Calculated properties

[r²SCAN+rVV10] Li2HfBr6 (P-31m), two-dimensional (2D) nanosheet, 2 ML: ionization potential = 7.6 eV
[hybrid DFT (HSE06)] In4GaPSb4 (Cm), (010) surface, 6.7 Å film: ionization potential = 5.1 eV
[HSEsol] BiPO4 (100) surface (Cmcm), 3.5 Å thick film: ionization potential = 8.3 eV
[DFT (PBEsol)] SrCaTe4 (P4/nbm), (100) surface, 6.8 Å film: ionization potential = 5.3 eV